DFT results

| compound | symmetry | system | functional | result |
|---|---|---|---|---|
| uranium trioxide | P212121 | under +5.4% shear between [100] and [010] | PET-OMat-S (machine-learned potential) | ΔE vs. the undeformed cell 11.65 meV atom⁻¹; τ 4.830 GPa |
| Ag2SrSeTe | P3m1 | biaxial ε_∥ = +3%, (10-10) plane | DFT (LDA) | V/N 25.6 A^3/atom |